| compound | symmetry | theory | result | lab value |
|---|---|---|---|---|
| WOI3 | P4_2/mnm, #136 | r2SCAN+rVV10 | theoretical density 6.39 g/cm^3; formation energy with respect to competing phases -32 meV/atom; energy of cohesion 3.89 eV/atom | - |
| LaC2 | Pa-3 | GGA-PBE | theoretical density 5.04 g/cm^3; formation energy with respect to competing phases 218 meV/atom; energy of cohesion 6.60 eV/atom; DOS at EF 0.47 per eV per atom | LaC2 (α, tetragonal, I4/mmm): density 5.35 g/cm³ (X-ray) |